## TaN (P-6m2), free-standing 1.3 nm thick (0001) film, 9 atomic layers, both faces Ta-terminated, with 6.7 Cl atoms/nm² adsorbed in an ordered layer on the top face
r²SCAN results
perpendicular offset Δz of Cl above the highest-lying atom of the film: 1.79 angstrom
smallest Cl adatom–Ta nearest-neighbour separation: 2.50 angstrom